intermediate in the insertion reaction HfI₄ + GeH₂ → Hf(GeH₂I)I₃ in the gas phase, S = 0, old bonds retained and new bonds formed, not on the reaction path by PW6B95-D3(BJ)//ωB97X-D3(BJ) (remark: not checked against measurements) => enthalpy at 298 K relative to the separated reactants -150.5 kJ/mol
MgZn3Se4 (P-43m), interstitial P, an ordered alloy by r2SCAN (remark: the spin is unsure; a lower state may be missing; the guest may have taken a host atom's site) => unpaired electrons (charge +3) 0.0